Computed values

With HSE06, we obtain for Ti3RuTe6 (space group R-3) a largest unsigned sphere-projected magnetic moment among titanium sites of 0.86 μ_B and a largest unsigned sphere-projected magnetic moment among ruthenium sites of 0.12 μ_B.

With HSE06, we obtain for triclinic FeH2C8O8F12 (space group P-1) a largest unsigned sphere-projected magnetic moment among iron sites of 3.50 μ_B.

With HSE06, we obtain for orthorhombic OsCl3F (space group Pmma) a largest unsigned sphere-projected magnetic moment among osmium sites of 0.91 μ_B, a largest unsigned sphere-projected magnetic moment among chlorine sites of 0.17 μ_B and a largest unsigned sphere-projected magnetic moment among fluorine sites of 0.14 μ_B.

Calculations on monoclinic LiTl2TiBr6 (lithium thallium titanium bromide) (space group C2/m) with HSE06 yield a largest unsigned sphere-projected magnetic moment among titanium sites of 0.86 μ_B.

Calculations on monoclinic Fr3BiF7 (francium bismuth fluoride) (space group Cm) with HSE06 yield a largest unsigned sphere-projected magnetic moment among bismuth sites of 0.16 μ_B and a largest unsigned sphere-projected magnetic moment among fluorine sites of 0.11 μ_B.

With HSE06, we obtain for monoclinic AgPd(SO4)2 (space group C2/m) a largest unsigned sphere-projected magnetic moment among palladium sites of 0.67 μ_B.

With HSE06, we obtain for monoclinic Mn3Si3O10 (space group C2/c) a largest unsigned sphere-projected magnetic moment among manganese sites of 4.23 μ_B.

With HSE06, we obtain for tetragonal MnFe2F6 (manganese iron fluoride) (space group P4_2/mnm) a largest unsigned sphere-projected magnetic moment among manganese sites of 4.24 μ_B and a largest unsigned sphere-projected magnetic moment among iron sites of 3.47 μ_B.

With HSE06, we obtain for monoclinic Sr2Ni(BO3)2 (space group C2/m) a largest unsigned sphere-projected magnetic moment among nickel sites of 1.74 μ_B.

With HSE06, we obtain for trigonal KSrMn2Br8 (potassium strontium manganese bromide) (space group P-3) a largest unsigned sphere-projected magnetic moment among manganese sites of 4.28 μ_B.

Calculations on tetragonal Sr2IO6 (space group P4/mnc) with HSE06 yield a largest unsigned sphere-projected magnetic moment among oxygen sites of 0.24 μ_B.

Calculations on CaMo2O4 (space group Pmmn) with HSE06 yield a largest unsigned sphere-projected magnetic moment among molybdenum sites of 1.56 μ_B.

With HSE06, we obtain for monoclinic RbK3Pd2P2 (rubidium potassium palladium phosphide) (space group Pm) a largest unsigned sphere-projected magnetic moment among phosphorus sites of 0.17 μ_B and a largest unsigned sphere-projected magnetic moment among palladium sites of 0.15 μ_B.

With HSE06, we obtain for rhombohedral Ni2Fe3Cr(PO4)6 (space group R3) a largest unsigned sphere-projected magnetic moment among iron sites of 4.04 μ_B, a largest unsigned sphere-projected magnetic moment among nickel sites of 1.77 μ_B and a largest unsigned sphere-projected magnetic moment among chromium sites of 1.38 μ_B.

Calculations on CsPb2PdBr8 (space group P-1) with HSE06 yield a largest unsigned sphere-projected magnetic moment among palladium sites of 0.50 μ_B and a largest unsigned sphere-projected magnetic moment among bromine sites of 0.14 μ_B.

Calculations on triclinic NaPb2VF8 (sodium lead vanadium fluoride) (space group P-1) with HSE06 yield a largest unsigned sphere-projected magnetic moment among vanadium sites of 1.54 μ_B.

Calculations on Rb2KCeCl6 (space group P21/c) with HSE06 yield a largest unsigned sphere-projected magnetic moment among cerium sites of 0.98 μ_B.

Calculations on monoclinic ScTiSe3 (scandium titanium selenide) (space group C2/m) with HSE06 yield a largest unsigned sphere-projected magnetic moment among titanium sites of 0.82 μ_B.

Calculations on orthorhombic Cs2AgBr3Cl (space group Amm2) with HSE06 yield a largest unsigned sphere-projected magnetic moment among silver sites of 0.32 μ_B, a largest unsigned sphere-projected magnetic moment among bromine sites of 0.14 μ_B and a largest unsigned sphere-projected magnetic moment among chlorine sites of 0.11 μ_B.

Calculations on monoclinic CsBiCuCl6 (cesium bismuth copper chloride) (space group C2) with HSE06 yield a largest unsigned sphere-projected magnetic moment among copper sites of 0.67 μ_B.

With HSE06, we obtain for Ba2FeSnO6 (space group Fm-3m) a largest unsigned sphere-projected magnetic moment among iron sites of 3.69 μ_B.

Calculations on monoclinic Ni2PaO6 (nickel protactinium oxide) (space group C2/m) with HSE06 yield a largest unsigned sphere-projected magnetic moment among nickel sites of 0.69 μ_B and a largest unsigned sphere-projected magnetic moment among oxygen sites of 0.13 μ_B.

With HSE06, we obtain for tetragonal K2NaCrO4 (potassium sodium chromium oxide) (space group I-4) a largest unsigned sphere-projected magnetic moment among chromium sites of 0.78 μ_B.

With HSE06, we obtain for Cr9(PO4)8 (space group P-1) a largest unsigned sphere-projected magnetic moment among chromium sites of 3.21 μ_B.

With HSE06, we obtain for tetragonal Sr2FeSnO6 (strontium iron tin oxide) (space group P4/mmm) a largest unsigned sphere-projected magnetic moment among iron sites of 3.59 μ_B.

Calculations on BiCr2SbO8 (space group Cmmm) with HSE06 yield a largest unsigned sphere-projected magnetic moment among chromium sites of 2.46 μ_B.

Calculations on monoclinic Cr2BrCl3 (space group Pm) with HSE06 yield a largest unsigned sphere-projected magnetic moment among chromium sites of 3.46 μ_B.

With HSE06, we obtain for tetragonal RaCo2P2 (radium cobalt phosphide) (space group I4/mmm) a largest unsigned sphere-projected magnetic moment among cobalt sites of 0.76 μ_B.

Calculations on monoclinic FeGa2GeO6 (space group C2/c) with HSE06 yield a largest unsigned sphere-projected magnetic moment among iron sites of 3.46 μ_B.

Calculations on Rb2NaCrO4 (space group P21) with HSE06 yield a largest unsigned sphere-projected magnetic moment among chromium sites of 0.77 μ_B.

Calculations on tetragonal BaCd2F7 (barium cadmium fluoride) (space group I4/mmm) with HSE06 yield a largest unsigned sphere-projected magnetic moment among fluorine sites of 0.48 μ_B.

With HSE06, we obtain for monoclinic KYCrCl6 (potassium yttrium chromium chloride) (space group C2/c) a largest unsigned sphere-projected magnetic moment among chromium sites of 3.47 μ_B.